Simulation summary

r2SCAN meta-GGA run on Ti6CoS2 (P-62m) finished: elastic constant C33 = 257.3 GPa, elastic constant C44 = 99.32 GPa, Poisson's ratio (Hill average) = 0.258, longitudinal speed of sound in a polycrystal = 7.267 km/s, transverse speed of sound in a polycrystal = 4.149 km/s, elastic Debye temperature = 564.7 K